Simulation summary

A Pb-for-Sn substitution (PbSn) (site 2 of 5) in Na1 Sn2 (space group C2/m) (1 in 16) was studied in DFT-PBEsol, where its unit-cell edge length a equals 13.45 Å, its cell parameter along the b axis equals 6.907 Å, its cell length c equals 15.43 Å, its mean distance between the dopant and its 4 nearest neighbours equals 3.004 Å and its atomic volume change ΔΩ/Ω_0 equals 0.768 %.